First-principles data

According to r2SCAN with semicore states, an O atom (bonded to 3 Ga at 1.83 to 1.90 Å) in amorphous gallium zinc oxide with an atomic Ga:Zn ratio of 5:1 (quenched structure 8, no defects) (remark: such values missed their lab check; a learned potential made the glass) has a ¹⁷O quadrupole coupling C_Q (eQV_zz/h) of 4.36 MHz.